When the reaction CCHCHCHC* → CCHCHCC* + H* on Al-terminated D023-ZrAl3(110) is calculated with r2SCAN+rVV10//rev-vdW-DF2 (remark: the same calculation in rev-vdW-DF2 missed its lab check), the activation barrier from the adsorbed reactant is 1.13 eV. When an indium–fluorine defect pair (In$_{Ge}$–F$_{i}$) in diamond-cubic Ge in Fd$\bar{3}$m, #227 (measured lattice, 0 charge state, C1 (approximately Cs) symmetry) is calculated with r²SCAN (remark: the cell may be too small), the bond length F-Ge (at the defect, 64-site cell, one k-point) is 1.853 Å and the net spin moment is 0 μB. When substitutional Mn on Mo sites at the MoSi$_{2}$(110)/TiN(111) interface (tetragonal MoSi$_{2}$, Ti-terminated TiN) (A = 0.71 nm² per solute, coincidence lattice of 4:9 surface meshes, azimuthal rotation 0.1°, TiN strained by 0.9% and 0.6%) is calculated with r²SCAN (remark: not checked against measurements; an idealized interface, with no sites tried inside the TiN; the conductor would break within itself first), the free-surface segregation energy from a substitutional site in bulk MoSi2 (negative if bound) (solute on the MoSi2 fracture surface) is -1.39 eV. We ran r2SCAN + transition-state theory on hydrogen interstitial (H_i) in a-In-Ga-Zn-O with In:Ga:Zn = 1:2:1 (S2 (171-atom structural model)) (remark: a learned potential made the glass; the activation energy is too high, to judge by measurements) and found that its log10 of the defect's diffusivity in cm²/s (charge +1, at 100 °C) is -19.8 and its log10 of the defect's diffusivity in cm²/s (charge +1, at 200 °C) is -16.0. We ran ωB97X-D3(BJ) on gaseous Ni(OH)(iPr-amd) (name: (N,N'-diisopropylacetamidinato)(hydroxo)nickel) and found that its zero-point energy is 7.036 eV. We ran ωB97M-V//r2SCAN+rVV10 on the reaction O-Sn(NMe2)3* + H2O → O-Sn(NMe2)2(OH)* + HNMe2 (co-reactant's ligand exchange; following O-H* + Sn(NMe2)4 → O-Sn(NMe2)3* + HNMe2; the grafted Sn is bonded to two O of the surface) on hydroxylated monoclinic HfO2(-111), with 2.3 terminal OH and 2.3 bridging OH per nm² (1.31 nm² cell) (remark: r2SCAN+rVV10 missed its lab check on barriers; a higher saddle may lie on the way; the barrier may be largely the molecule's release from another site) and found that its activation barrier (from the adsorbed state) is 1.33 eV, its transition-state energy (relative to the separated reactants) is -0.02 eV and its reverse barrier (from the adsorbed products) is 0.75 eV. We ran HSE06 at r2SCAN's lattice on a chlorine–phosphorus defect pair (Cl$_{Te}$–P$_{Te}$) in cubic CdTe (charge 0, Cs symmetry, local vibrational mode: the highest of 4, mainly a stretch of Cd-P) and found that its harmonic wavenumber (64-site cell, one k-point) is 330 cm-1. We ran HISS on a boron–vacancy defect pair (B$_{C}$–Vac$_{C}$) in 4H-CSi (on two quasi-cubic C lattice sites, total spin moment 1 μB in the 0 charge state and 0 μB in the -1 charge state) (remark: such values missed their lab check) and found that its emission width at 0 K (electron capture at charge 0) is 0.43 eV and its emission width at 0 K (hole capture at charge -1) is 0.45 eV. When a Ga atom (bonded to 5 O; 3.59 Å from the defect) at interstitial H (charge +1; as a hydroxyl; nearest metals Zn at 2.3 Å, In at 2.4 Å, In at 2.6 Å, In at 2.7 Å and In at 3.5 Å) in amorphous 3:2:1 indium-gallium-zinc oxide is calculated with LAK on r2SCAN geometries (remark: such values missed their lab check; a learned potential made the glass; the sign means little, as η is near 1), the quadrupole coupling C_Q of ⁷¹Ga is 6.0 MHz. When cobalt on the aluminum site (Co$_{Al}$) in w-AlN (defect charge +1, spin moment 5 μ$_{B}$, concentration 1·10²⁰ cm⁻³, neglecting scattering by free electrons and holes) is calculated with HSE06 (partly with r2SCAN force constants) + T-matrix and Boltzmann transport (remark: the same calculation in r2SCAN missed its lab check on dopants that give free carriers; leaves out scattering by the defect's spin or reorientation), the mean phonon-defect scattering rate from the mass change alone (2 THz) is 0.18 ns⁻¹, the mean phonon-defect scattering rate from the mass change alone (3 THz) is 1.1 ns⁻¹, the mean phonon-defect scattering rate from the mass change alone (4 THz) is 4.9 ns⁻¹, the mean phonon-defect scattering rate from the mass change alone (6 THz) is 74 ns⁻¹, the mean phonon-defect scattering rate from the mass change alone (8 THz) is 54 ns⁻¹ and the mean phonon-defect scattering rate from the mass change alone (12 THz) is 45 ns⁻¹. When a Ge dangling bond (backed by three Ge) near the interface of HfO2 on Ge(001) (0.6 Å into the Ge from interface 1, the upper (001) face of Ge against HfO2, total charge 0, reaction: Ge-H → bare Ge + H in a nearby bond) is calculated with r2SCAN + harmonic transition-state theory (remark: one path at one site in one model; a route with other bond changes is lower; only H's modes are counted; no tunnelling; not checked against measurements), the kinetic isotope effect on the forward rate, hydrogen over deuterium (at 125 °C) is 2.1, the kinetic isotope effect on the forward rate, hydrogen over deuterium (at 400 °C) is 1.7, the kinetic isotope effect on the reverse rate, hydrogen over deuterium (at 125 °C) is 1.7 and the kinetic isotope effect on the reverse rate, hydrogen over deuterium (at 400 °C) is 1.5. We ran r2SCAN+rVV10//rev-vdW-DF2 on the reaction Ti(N(CH3)2)2(NH3)(Cp)* → Ti(HN(CH3)2)(N(CH3)2)(NH2)(Cp)* on N/Ti-terminated TiN(100) (remark: the same calculation in rev-vdW-DF2 missed its lab check; only an estimate, as no saddle converged; further bonds break past the saddle) and found that its activation barrier from the adsorbed reactant is 1.13 eV. When a C atom (bonded to 3 H and C; C-C 1.53 Å; one of 3 alike) of intact adsorbed Hf(NEtMe)4 on SiO$_{2}$(101) (α-cristobalite, 4.9 F nm⁻²) (surface coverage 0.61 nm⁻²) is calculated with r2SCAN ΔSCF on r2SCAN+rVV10 geometries (remark: its lab check passed, but had no case like this), the core-level C 1s binding energy (from the vacuum level of the adsorbate-free surface, calibrated to one measured line) is 290.62 eV. We ran HSE06 on Li on Ga's site next to S on N's site in wurtzite GaN in P63mc (net spin 2 μB at charge +1 and 1 μB at charge 0) (remark: such energies were too low in their lab check) and found that its vertical emission energy if radiative (electron capture at charge +1) is 2.15 eV and its vertical photoionization energy (hole release from charge +1) is 1.06 eV. We ran RPBE ΔSCF on r2SCAN+rVV10 geometries on a surface Pt atom (bonded to 9 Pt, and to Mo of the adsorbate; 0.1 Å above the adsorbate-free surface's top heavy atom) beside the adsorbed product of the step MoOCl4 → MoOCl3* + Cl* on bare Pt(111) (coverage 0.94 per nm²) (remark: its lab check passed, but had no case like this; the program warned about the relaxation's electronic state; the product may have lower forms) and found that its core-level Pt 4f7/2 binding energy (from the Fermi level, calibrated to one measured line) is 71.45 eV and its core-level Pt 4f7/2 binding-energy shift (relative to the substrate's own line) is 0.39 eV. When Ru adatom at a close-packed Ag(100) step is calculated with PBEsol (remark: the same calculation in r2SCAN+rVV10 missed its lab check on barriers; the adatom is metastable, as it's lower once it enters or rearranges the surface), the hopping barrier on the upper terrace is 0.994 eV, the hopping barrier along the step's foot is 0.556 eV, the barrier for descending the step by a hop, from its upper edge is 1.347 eV, the Ehrlich-Schwoebel barrier by a hop (descent saddle less terrace saddle) is 0.419 eV, the barrier for descending the step by exchange, from its upper edge is 0.292 eV and the Ehrlich-Schwoebel barrier by exchange (descent saddle less terrace saddle) is -0.636 eV.